La3Ni2Ge2 in Immm | r²SCAN | shortest Ni–Ni bond length: 2.39 angstrom | nearest-neighbour bond length d(Ni–Ge): 2.47 angstrom | nearest-neighbour bond length d(La–Ni): 2.90 angstrom | nearest-neighbour bond length d(La–Ge): 3.15 angstrom
La3Ga in #221 | r²SCAN | nearest-neighbour bond length d(La–Ga): 3.49 angstrom | shortest La–La bond length: 3.49 angstrom
RbTiSbO4 in #11 | r²SCAN | nearest-neighbour bond length d(Ti–O): 1.77 angstrom | nearest-neighbour bond length d(Sb–O): 1.96 angstrom | nearest-neighbour bond length d(Rb–O): 2.92 angstrom
Ru2Rh5Pt2 in #2 | r²SCAN | shortest Rh–Rh bond length: 2.63 angstrom | nearest-neighbour bond length d(Ru–Rh): 2.66 angstrom | nearest-neighbour bond length d(Rh–Pt): 2.68 angstrom
PdPtCu2 in #123 | r²SCAN | nearest-neighbour bond length d(Pd–Cu): 2.62 angstrom | nearest-neighbour bond length d(Pt–Cu): 2.62 angstrom
alpha-iron(II) molybdate | r2SCAN+U | nearest-neighbour bond length d(Mo–O): 1.73 angstrom | nearest-neighbour bond length d(Fe–O): 2.03 angstrom
Tm5Ru2 in #15 | r²SCAN | nearest-neighbour bond length d(Tm–Ru): 2.68 angstrom
ScCoGe2 in #55 | r²SCAN | nearest-neighbour bond length d(Co–Ge): 2.36 angstrom | nearest-neighbour bond length d(Sc–Ge): 2.70 angstrom